Computed values

ScVB4 (space group P6/mmm) by PET-OMAD-S (machine-learned potential) -> average volume per atom 9 Å³/atom
TmCo2B2C (space group I4/mmm) by PET-OMat-S (machine-learned potential) -> average volume per atom 11 Å³/atom
ordered Cd0.5Hg0.5O (space group Pmmn) by r2SCAN+rVV10 (remark: doubtful: it includes the strain energy of another functional's geometry) -> enthalpy of formation -0.8 eV per atom
CaYAuSn (space group F-43m), (110) surface, 5.2 Å thick film by HISS+SOC -> ionization potential 3.5 eV
TiIrPt2 (space group P4/mmm), gold at the platinum position, substituted fraction x = 1/16 by WC -> density of states within about 0.4 eV of the Fermi energy 0.508 states/eV per atom
W2RuIr4Cu (space group P3m1), (11-20) surface, 4.1 Å thick film by r2SCAN+SOC (remark: doubtful: it includes the strain energy of another functional's geometry) -> surface energy per unit area 3.0 J m⁻²
Pt4S4Se3Te (space group P3m1), neutral vacancy on the sulfur sublattice (site 4 of 4), relative to the pure elements, supercell of 36 atoms by optB88-vdW (remark: doubtful: it includes the strain energy of another functional's geometry) -> formation energy 2.1 eV
CoTeMoO6 (space group P21212), nanosheet, thickness 1 layer by PBEsol+DMFT (remark: not the ground state) -> max. long-lived d moment (PM state) 2.876 Bohr magnetons, maximum equal-time d-shell moment 2.899 Bohr magnetons
NbVB2 (space group Pm) by AM05 -> density of states within about 0.4 eV of the Fermi energy 0.308 states/eV per atom
CsLiCdTe2 (space group I-4m2) by MS-PBEl -> direction-averaged hole mass m_h (harmonic mean) 0.553 m0
Co2PtNi3 (space group Amm2), (010) surface, 5.1 Å thick film by optPBE-vdW -> electron work function 4.9 eV
In6Ga2TeSe7, sheet by r²SCAN (remark: doubtful) -> electron affinity χ 4.1 eV
SnGe2Si3N8 (space group Imm2), neutral N vacancy (next to 2 Ge and 2 Si), 28-atom cell, from the pure elements by GGA-PBEsol -> formation energy 3.9 eV
Ba3Au8Sn3 (space group P-1), arsenic at the tin position (5-fold site), substituted fraction x = 1/6 by HISS -> density of states within about 0.4 eV of the Fermi energy 0.338 states/eV per atom
VNi3 (space group Pmmn), (100) surface, 8.1 Å thick film by DFT-LDA -> computed bandgap 0.0 eV
SrAl4O7 (space group C2/c), selenium at the aluminum position (site 1 of 2), substituted fraction x = 1/8 by DFT-LDA -> M_tot per cell 1.001 Bohr magnetons, maximum atom-resolved spin moment 0.370 Bohr magnetons
Pd4Cu (space group Fmmm) by r²SCAN -> average volume per atom 14 Å³/atom
AgHg2InS4 (space group I-42m), neutral vacancy on the mercury sublattice, relative to the pure elements, supercell of 32 atoms by GGA-PBEsol -> formation energy 2.2 eV
Au5Zn2Al2 (space group C2/m), (001) surface, 20.7 Å film by r2SCAN+SOC (remark: doubtful: it includes the strain energy of another functional's geometry) -> surface energy per unit area 0.7 J m⁻²
Sc3CAs (space group Cmcm), neutral C vacancy, 30-atom cell by GGA-PBEsol -> density of states within about 0.4 eV of the Fermi energy 0.804 states/eV per atom
HfWO4 (space group Cmmm), (100) surface, 6.8 Å thick film by GGA-PBEsol -> electron work function 4.4 eV
Ge2Si7C (space group R3m) by r²SCAN -> cell parameter a 3.744 angstrom, c-axis lattice parameter 46.00 angstrom, density 3.157 g/cm³, average nearest-neighbour interatomic distance 2.229 angstrom, smallest interatomic separation 1.902 angstrom
Ti6RhCu (space group I4/mmm), (100) surface, 10.6 Å thick film by r²SCAN -> surface energy per unit area 2.0 J m⁻²
Ti3VWC5 (space group R3m), boron at the carbon position (site 4 of 5), substituted fraction x = 1/20 by SevenNet-0 (machine-learned potential) -> substitutional energy -0.5 eV